Simulation summary

crystal	system	theory	remark	overall reaction energy per atom removed [eV]
β-ZrF4(100) surface	reaction Zr* + 4 F* + 2 THF(g) → Zr vacancy + ZrF4(THF)2(g) at a top Zr atom (originally bonded to 6 F), 1.54 nm² cell	HSE06-D3(BJ)//r2SCAN+rVV10	not checked against measurements	1.39
fluorinated α-Al2O3(0001) with 10.2 F/nm²	reaction Al* + 3 F* + Zn(C2H5)2(g) → Al vacancy + AlF2(C2H5)(g) + ZnF(C2H5)(g) at a top Al atom (originally bonded to 3 F and 3 O), in a rebuilt form of the surface, 1.37 nm² cell	ωB97M-V//r2SCAN+rVV10	r2SCAN+rVV10 missed its lab check on which materials etch; the starting site has a lower form; the surface has many rebuilt forms, and lower ones may exist	5.11